{"compound": "CuAl2", "space_group": "I4/mcm", "system": "interstitial H paired with Mn substituting for Cu, θ phase, supercell of 96 sites, pair separation 3.39 Å, 1 common host neighbour, H coordinated by 2 Al", "method": "DFT (r2SCAN)", "remark": "the functionals find different magnetic states", "magnetic moment of Mn [μB]": 2.75, "magnetic moment of H [μB]": 0.00}